Calculated properties

Calculations on tetragonal InAg₂Ba₅ (I4/mcm) with DFT-r2SCAN yield a heat of formation of -0.3 eV atom⁻¹. With DFT-r2SCAN, we obtain for tetragonal RuRh₃Sr₈O₁₆ (I4̄) a Ru magnetic moment of 1.39 μB.